{"compound": "Co2Al2Si(01-11) slab", "space_group": "#164", "system": "no spin", "method": "r2SCAN", "work function [eV]": 4.6}
{"compound": "MnGaAlTe4", "space_group": "#31", "method": "r2SCAN+rVV10", "gain of a spin spiral over the lowest collinear order [meV per magnetic atom]": 6.9, "twist of the spin spiral [° per nm]": 314, "period of the spin spiral [Å]": 11, "angle from collinear of the spiral's nearest spins that turn [°]": 48}
{"compound": "CoGaAl", "space_group": "#63", "method": "r2SCAN", "energy of formation [eV/atom]": -0.3}
{"compound": "Fe13Si2", "space_group": "#2", "method": "r2SCAN", "net moment [μB/atom]": 2.2}
{"compound": "AgAlO2", "space_group": "I-42d", "method": "derived from AFQMC on cohesion (with the RPA's size correction)", "correlation contribution to the cohesive energy [eV per atom]": 1.76}
{"compound": "Li2Mn2GeTe5", "space_group": "#36", "method": "r2SCAN", "theoretical least direct gap [eV]": 0.80}
{"compound": "Cu3MoO3", "space_group": "#2", "method": "r2SCAN", "theoretical band gap [eV]": 0.0}
{"compound": "ZrV2O5", "space_group": "#63", "method": "r2SCAN", "energy of formation [eV/atom]": -3.0}
{"compound": "MgFe5As6", "space_group": "#11", "method": "r2SCAN", "net moment [μB/atom]": 0.0}
{"compound": "Mn4GaGe(10-12) slab", "space_group": "#187", "method": "r2SCAN", "surface energy [J/m2]": 1.3}
{"compound": "Ti2Mn3Co", "space_group": "#166", "method": "r2SCAN", "theoretical band gap [eV]": 0.0}
{"compound": "Bi2O3", "space_group": "#146", "observed": "Bi2O3 (β (tetragonal)): Young's modulus = 90 GPa (490 nm film on fused quartz, (021) oriented, nanoindentation)", "method": "r2SCAN", "shear modulus [GPa]": 13, "Young's modulus [GPa]": 32}